Computed values

a-SiO<sub>2</sub> (4.1 OH/nm²), PCl3 adsorbed, 1.45 nm² cell, gas at 10 Pa by transition-state theory on optB88-vdW//r2SCAN+rVV10 (remark: not checked against measurements; one patch of a glass that a learned potential made; the slab has a lower form) → log₁₀ of the equilibrium fractional surface coverage of the undissociated molecule at 250 °C, reactions excluded -4.8